When Co<sub>3</sub>Al<sub>4</sub> (space group #139) (+0.75% biaxial strain in the (001) plane) is calculated with DFT-PBEsol, the density of states within about 0.2 eV of the Fermi level is 0.673 states/eV per atom, the spin polarisation near the Fermi level is -31.58 %, the largest spin moment on one atom is 0.963 μB, the magnetocrystalline anisotropy (positive for an easy axis) is -0.066 meV/atom, the magnetocrystalline anisotropy per volume (positive for an easy axis) is -0.857 MJ/m³ and the orbital moment of the most magnetic element is 0.040 μB.

We ran DFT-r2SCAN on MnFe<sub>3</sub>Ni<sub>12</sub> (space group #123) (+1% uniaxial strain along [110], other dimensions held) and found that its net magnetic moment is 1.35 μB per atom.